Calculated properties

When the Ta2N(0001) [P-31m]/Nb2Se(100) [C2/m] interface is calculated with r2SCAN+rVV10, the ideal work of separation (W_sep) is 3.20 J m⁻², the minimum atom–atom distance between film and substrate is 2.50 Å and the contact potential difference Φ(film) − Φ(substrate) is 0.94 eV. We ran r2SCAN+rVV10 on the HfTe2(0001) [P-3m1]/GeTe(110) [Fm-3m] interface (remark: this method failed a lab check: work of separation) and found that its ideal work of separation (W_sep) is 0.28 J m⁻².